Computed values

## Cs₂Si₂Te₂Se₃ (space group P2₁3), (111) facet
r2SCAN+rVV10 results
surface energy per unit area: 0.17 J m-2

## K₂Zn₃Te₄ (space group Ibam)
r2SCAN+rVV10 results
ΔEf: -0.79 eV per atom

## Mg₂IrTcO₆ (space group P2₁/c), temperature: 300
r2SCAN meta-GGA results
remark: without scattering by electrons or spins; metallic, and in good metals electrons carry most of the heat; the lattice part leaves out scattering by electrons, so may be too high
LTC in the direction of easiest heat flow at 300 K from the phonon Boltzmann equation at the r2SCAN level: 4.47 W/(m K)
mean κ_lat at 300 K with no phonon–isotope scattering (r2SCAN phonon BTE): 3.88 W/(m K)
aa component of the lattice thermal conductivity tensor at 300 K (BTE with r2SCAN force constants): 3.00 W/(m K)
b-axis κl at T = 300 K obtained by solving the BTE with the r²SCAN functional: 4.14 W/(m K)
lattice contribution to the c-axis thermal conductivity at 300 K from Boltzmann transport theory at the r2SCAN level: 4.08 W/(m K)

## Sc₅MgOs₄ (space group P4/m)
GGA-PBEsol results
magnetic moment: 0.00 μB per atom